First-principles data

Task: estimate the r2SCAN+rVV10 result for Ba2 Cu2 Mn1 in P3m1.
Answer: ΔE_f 0.07 eV/atom

Q: What does r²SCAN give for Rb6K2Na3InAl4F24 in Cm?
A: The ΔE_f is -3.38 eV/atom.

Task: estimate the r²SCAN result for Au2 Ba1 S4 Sn1 in C2221.
Answer: ΔE_f -0.90 eV/atom

Q: What does revTPSS give for C1 Ge7 In8 O28 in P1?
A: The ΔE_f is -1.57 eV/atom.